First-principles data

- C14H14N8S4 (space group P21/c): r2SCAN + spin-orbit coupling valence-band spin splitting Δ_v 0.00 meV, linear spin-splitting coefficient for holes 0.00 eV Å, spin-orbit-induced spin splitting in the conduction band 0.00 meV, conduction-band spin-splitting coefficient α 0.00 eV Å
- La4O4ICl3 (space group P4mm, tetragonal): r2SCAN + spin-orbit coupling valence-band spin splitting Δ_v 0.00 meV, spin-orbit-induced spin splitting in the conduction band 0.00 meV